DFT results

r2SCAN gives ordered Ba₁.₅Ca₁.₅Ag₂ [No. 38] a width of the photon-energy range with hyperbolic dispersion of 0.00 eV and a mean ε2 over 800–2500 nm (interband only, no Drude term) of 35.
r2SCAN+rVV10 predicts that C₈H₁₁NO₃S₂ [No. 2] has a calculated VBM–CBM gap of 2.91 eV.